With HSE06, we obtain for Sr₅N₂S₂ (C2/m) a volume of 25.2 Å³ per atom. With PET-OMat-S (machine-learned potential), we obtain for InAlSe₂ (indium aluminum selenide) (P1̄) a volume of 29.4 Å³ per atom. With PBEsol, we obtain for TaCo₂NiSi₅ (tantalum cobalt nickel silicide) (P3m1) a volume of 13.4 Å³ per atom. Calculations on CdZn₂SeTe₂ (I4̄m2) with PET-OMat-S (machine-learned potential) yield a volume of 29.6 Å³ per atom. Calculations on WPd₄ intermetallic (I4/m) with PBEsol yield a volume of 14.5 Å³ per atom. With r2SCAN, we obtain for MgY2S3 (I4/mmm) a volume of 20.2 Å³ per atom. Calculations on Ga₅As₄Sb (I4̄m2) with r2SCAN yield a volume of 23.9 Å³ per atom. With PBEsol, we obtain for CuSnO₃ (copper tin oxide) (R3̄) a volume of 11.3 Å³ per atom.